formula  symmetry  system  theory  remark  result
Ca and Zr co-doped wurtzite GaN (4.17% and 4.17% of cation sites, respectively)  -  no applied stress, one SQS realization with cell contents Ga$_{44}$Ca$_2$Zr$_2$N$_{48}$  DFT (LDA)  not checked against measurements  lattice constant a 3.195 Å; lattice constant c 5.167 Å
C54-TiSi$_2$ grain boundary (asymmetric, (1 2 0)/(-1 5 0), 60° misorientation)  -  in the a<b<c setting  DFT-r2SCAN  -  excess volume per area -0.04 Å; shortest Si-Si distance 2.39 Å; shortest Si-Ti distance 2.45 Å; shortest Ti-Ti distance 2.80 Å
indium gallium zinc oxide (ZnInGaO$_4$)  R3m  Be dopant on an In site (Be$_{In}$), chemically ordered cell, 1E20 defects/cc, each of charge -1, Be relaxes away from the substitutional site, carrier scattering of phonons omitted, single-mode RTA, 300 K  HSE06 (partly with r²SCAN force constants) + T-matrix and Boltzmann transport  the same calculation in r2SCAN missed its lab check on dopants that give free carriers; the defect's scattering is probably a little low; the real, disordered material conducts heat much less well  phonon frequency (below which 50% of the heat is carried) 1.5 THz; phonon mean free path (below which 50% of the heat is carried) 230 nm
beta-Si3N4  P63/m  O on N's site next to P on Si's site, in its lowest form at each charge  DFT-HSE06  not checked against measurements  relaxation volume (charge -2, Fermi level at the valence band top) 5.3 Å³; relaxation volume (charge -2, Fermi level at the conduction band bottom) 0.9 Å³; slope of the formation energy with tensile biaxial strain in the (001) plane (charge -2, Fermi level at the valence band top) -83 meV/%; slope of the formation energy with tensile strain under uniaxial stress along [100] (charge -2, Fermi level at the valence band top, minimum over orientations) -42 meV/%; slope of the formation energy with tensile strain under uniaxial stress along [100] (charge -2, Fermi level at the valence band top, maximum over orientations) -4 meV/%
cobalt monosilicide (CoSi)  P2$_1$3  jump of one matrix cobalt atom into an adjacent vacant cobalt site, jump vector (0.21, -0.29, 0.5) in fractional coordinates, jump length 2.7 Å  RPBE  not checked against measurements  energy barrier 3.00 eV
the reaction Rh(C2H4)2Cp(g) + 5/4 CH3CH2OH(g) → Rh(s) + 5/4 CH2CO(g) + 9/2 C2H4(g)  -  -  optB88-vdW//rev-vdW-DF2  this method missed its lab check, putting depositions too far uphill  electronic reaction energy 2.72 eV; reaction free energy with each gas at 1 bar (200 °C) -0.38 eV; reaction free energy with each gas at 1 bar (300 °C) -0.95 eV; reaction free energy with each gas at 1 bar (400 °C) -1.52 eV
gas-phase dissociative electron attachment e⁻ + TeH(SMe) → TeH + SMe⁻  -  -  r²SCAN-D4//ωB97X-D3(BJ)  not checked against measurements  thermochemical threshold energy at 0 K 0.31 eV
gaseous Zn(EtCp)2  -  name: bis(ethylcyclopentadienyl)zinc  ωB97M-V without VV10//ωB97X-D3(BJ)  not checked against measurements  mean static electronic polarizability 26.8 Å³
gas-phase reaction BMe2(NHEt) → BMe2(NH2) + C2H4  -  -  transition-state theory on CCSD(T)//PBE0-D3(BJ)  not checked against measurements  log10 of the high-pressure rate constant in s⁻¹ (200 °C) -26.2; log10 of the high-pressure rate constant in s⁻¹ (300 °C) -19.3; log10 of the high-pressure rate constant in s⁻¹ (400 °C) -14.4
W(110) with 0.9 Br/nm² on the terrace  -  etch step *W + *Br → WBr(g) (the W is an adatom, and takes Br from the terrace), 1.13 nm² surface cell  r²SCAN+rVV10  -  Bader charge of the reacting Br atom at the transition state -0.56 e
gas-phase reaction Si(nBu)F3 → SiF3 + nBu  -  -  a collision-limit estimate on r²SCAN-D4//PBE0-D3(BJ)  not checked against measurements  log10 of an upper bound on the high-pressure rate constant in s⁻¹ (200 °C) -21.7; log10 of an upper bound on the high-pressure rate constant in s⁻¹ (300 °C) -14.4; log10 of an upper bound on the high-pressure rate constant in s⁻¹ (400 °C) -9.2
Si$_2$H$_6$(a) + Br(a) → SiH$_3$SiH$_2$(a) + HBr(a) on NbSi$_2$(10-12) (Si-terminated)  -  -  harmonic transition-state theory on rev-vdW-DF2  this method missed its lab check on barriers  log10 of the forward rate constant in s⁻¹ (200 °C, per site at unit coverages) -1.8; log10 of the forward rate constant in s⁻¹ (300 °C, per site at unit coverages) 0.9; log10 of the forward rate constant in s⁻¹ (400 °C, per site at unit coverages) 2.9; log10 of the backward rate constant in s⁻¹ (300 °C, per site at unit coverages) 7.1
a free-standing (111) film of 8 cation layers cut from polar orthorhombic (Pca21) ZrO2  -  polar axis c, with 4 H2O taken up on each face and 1 × (H⁺ taken off on the positive face and H⁺ added on the negative face) per 46 Å² cell  r²SCAN+rVV10  not checked against measurements  change from the bulk in the spacing between cation layers 7 and 8 (counted from the polarization's positive face) -0.3 %
clean Cu(111)  -  RuO4 adsorbed on a full inhibitor layer of HCOOH (bound by HCOOH → CHO2* + ½ H2; 6.7 per nm²), less one molecule per cell,, 1.48 nm² supercell  r²SCAN+rVV10  not checked against measurements  molecular adsorption energy (negative if bound) -2.51 eV
wurtzite AlN with Li on 16.7% of the cation sites and V on 16.7% of the cation sites  -  stress-free, one quasi-random Al32Li8V8N48 cell  r²SCAN+rVV10  -  effective coordination number of Al 3.9; mean bond length of Al 1.883 Å; effective coordination number of Li 3.6; mean bond length of Li 2.021 Å; effective coordination number of V 3.7; mean bond length of V 1.819 Å
aqueous Si(OH)$_3$-CH$_2$SiH$_3$ + H$_3$O⁺ acid hydrolysis reaction (Si–C cleavage, cluster model of SiC or SiCO)  -  1 further explicit water, etchant at 1 mol/L, dissociative path  r²SCAN-D4/SMD//B3LYP-D4  this method missed its lab check; the change with temperature is unreliable; with so few waters the separated reactants lie too high, so the etchant seems too reactive  log10 of the Eyring rate per bond in s⁻¹ (80 °C, 1 mol/L of etchant) -9.1; log10 of the Eyring rate per bond in s⁻¹ (160 °C, 1 mol/L of etchant) -6.5
a-Al$_2$O$_3$ with an OH site density of 7.2 sites/nm²  -  MoO2Cl2 adsorbed on a full inhibitor layer of (dimethylamino)trimethylsilane (bound by SiMe3(NMe2) + H* → SiC3H9* + C2H7N; 2.7 per nm²), 1.11 nm² supercell  rev-vdW-DF2//r²SCAN+rVV10  not checked against measurements; one patch of a glass that a learned potential made; the slab has a lower form  molecular adsorption energy (negative if bound) -0.51 eV
4H-silicon carbide  P6$_3$mc  Mg–vacancy complex (Mg$_{Si}$–V$_{C}$), hk configuration, Si(h) and C(k) sites, total magnetic moment 1 μ_B for q = +1 and 0 μ_B for q = 0  HISS  such values missed their lab check  emission width at 0 K (electron capture at charge +1) 0.46 eV
gaseous Mo(allyl)(CO)⁻  -  triplet, anion of: (allyl)(carbonyl)molybdenum  ωB97X-D3(BJ)  a ground state's spin is unsure  Hirshfeld charge on the Mo atom -0.06 e; Hirshfeld charge on the allyl ligand -0.50 e; Hirshfeld charge on the carbonyl ligand -0.43 e; Hirshfeld spin population on the Mo atom 1.86; Hirshfeld spin population on the allyl ligand 0.14; Hirshfeld spin population on the carbonyl ligand 0.00
Ru(0001) with 8.9 F/nm² on the terrace  -  etch step *RuF4 + *F → RuF5(g) (the Ru is an adatom, and takes F from the terrace), 1.01 nm² surface cell  r²SCAN+rVV10  not checked against measurements; the open-shell product is less sure  reaction energy (to the separated products) 3.71 eV; desorption energy of the gaseous product 3.78 eV
tetragonal germania  -  N dopant on an O site (N$_{O}$), q = -1  DFT-r2SCAN  such values missed their lab check  initial-state Ge 2p binding-energy shift from the perfect crystal (mean over 2 atoms 1.8 Å from the defect's centre, the lower in value of 2 sorts there) -0.83 eV; initial-state Ge 2p binding-energy shift from the perfect crystal (one atom 1.8 Å from the defect's centre, the higher in value of 2 sorts there) -0.76 eV; initial-state O 1s binding-energy shift from the perfect crystal (one atom 2.5 Å from the defect's centre) -0.71 eV; initial-state O 1s binding-energy shift from the perfect crystal (mean over 8 atoms 2.7 Å from the defect's centre) -0.45 eV; initial-state O 1s binding-energy shift from the perfect crystal (mean over 2 atoms 2.9 Å from the defect's centre) -0.41 eV; initial-state O 1s binding-energy shift from the perfect crystal (one atom 3.2 Å from the defect's centre) -0.24 eV
a-In-Zn-O (cation ratio In:Zn = 2:1)  -  O atom (of a hydroxyl; neighbours In at 2.16 Å (which has 6 O), In at 2.30 Å (6 O); H at 0.984 Å; 0.98 Å from the defect) at interstitial H (charge -1; as a hydroxyl; nearest metals Zn at 2.2 Å, In at 2.6 Å, Zn at 2.9 Å, In at 3.1 Å and In at 3.1 Å)  LAK on r²SCAN geometries  such values missed their lab check; a learned potential made the glass; the structure isn't a minimum in HSE06; it may ionize in a larger cell; metals trap two of the electrons, and in HSE06 such forms are almost never as stable as charge +1; includes a lasting rearrangement of the glass  quadrupole coupling C_Q of ¹⁷O -6.64 MHz; field-gradient asymmetry η 0.50
wurtzite AlN with C and O substituting for 4.17% and 4.17% of the anions, respectively  -  fully relaxed Al$_{48}$C$_2$N$_{44}$O$_2$ supercell, single-domain  r²SCAN+rVV10  this method missed its lab check  piezoelectric constant d33 5.7 pm/V; piezoelectric constant d31 -2.3 pm/V; piezoelectric constant d15 -2.5 pm/V; piezoelectric constant d33,f of a clamped film (along c) 4.36 pm/V
interstitial C at the coincidence interface of B20 CoSi(001) with N-terminated TiN(111)  -  one solute atom per 1.15 nm², matched at 6:15 surface cells, rotated by 0°, TiN strained by 1.5% and -2.4%  DFT-PBEsol  not checked against measurements; an idealized interface, with no sites tried inside the TiN; the interface was relaxed in a higher electronic state  segregation energy from an interstitial site in bulk CoSi (negative if bound) (most stable site) -3.80 eV
an isolated pair of neutral V and Cd atoms  -  lowest electronic state found, spin-unrestricted  scalar-relativistic r²SCAN  -  expectation value of S² (0.25 Å apart) 1.21; expectation value of S² (0.3 Å apart) 0.75; expectation value of S² (0.35 Å apart) 3.75; expectation value of S² (0.4 Å apart) 3.75; expectation value of S² (0.45 Å apart) 3.76; expectation value of S² (0.5 Å apart) 3.76
amorphous Ni$_{50}$Ta$_{50}$ (a-Ni$_{50}$Ta$_{50}$)  -  non-spin-polarized, neighbour cutoff = sum of covalent radii + 0.45 Å  DFT-r2SCAN  a learned potential made the glass  mean number of Ni neighbours of Ni 4.03; mean number of Ta neighbours of Ni 6.94; mean number of Ni neighbours of Ta 6.94; mean number of Ta neighbours of Ta 7.79
third transition state in the aqueous cleavage of the Si-Ge bond of Si(GeH3)(OH)2-GeH3 (a cluster model of SiGe) by F⁻  -  3 further explicit waters, etchant at 1 mol/L, associative path; at this point: H transfer  ωB97M-V/SMD//B3LYP-D4  -  intrinsic atomic orbital charge on the central Si 1.60 e; intrinsic atomic orbital charge on the leaving Ge -0.10 e
dititanium nitride (Ti$_2$N)  P4$_2$/mnm  interstitial C atom (C$_{i}$), alternative low-energy site, C coordinated by 6 Ti, 1.78 Å from the nearest ideal Ti position  PBEsol on rescaled r²SCAN geometries  not checked against measurements; the lowest interstitial has a host atom off its site, which may take a high barrier to reach  relative energy (above r2SCAN's most stable site, which has C next to 6 Ti, host N displaced off the lattice sites; without zero-point energy) 0.01 eV
adsorbed Al(CH$_3$)$_3$ on Al-terminated RuAl(100)  -  -  rev-vdW-DF2  -  zero-point energy change on adsorption 0.05 eV; net Bader charge on the adsorbate -0.35 e; work function change on adsorption (one adsorbate per 1.07 nm²) 0.02 eV; highest harmonic wavenumber of the adsorbate 3002 cm-1
gas-phase dissociative electron attachment e⁻ + ZrCp(OH) → Zr(OH)⁻ + Cp  -  -  B2GP-PLYP-D3(BJ)//ωB97X-D3(BJ)  not checked against measurements; spin-contaminated  thermochemical threshold energy at 0 K 4.38 eV
tetragonal P4mm BaTiO$_3$(001) ferroelectric capacitor with Pd(001) electrodes under short-circuit boundary conditions  -  16 cation planes thick, ending in TiO2 below and BaO above, fcc Pd strained to fit the film, abrupt single-domain model, polarized toward the top interface, planes counted from the interface that the polarization points away from  r²SCAN+rVV10  not checked against measurements  mean cation Bader charge in cation plane 1 2.19 e; mean cation Bader charge in cation plane 2 1.57 e; mean cation Bader charge in cation plane 3 2.28 e; mean cation Bader charge in cation plane 4 1.56 e; mean cation Bader charge in cation plane 5 2.29 e; mean cation Bader charge in cation plane 6 1.56 e
pseudomorphic Os/TaC(100) with a clean substrate surface  -  -  r²SCAN+rVV10  -  biaxial misfit strain (positive if stretched) (against bcc (100) at the same volume per atom) 3.9 %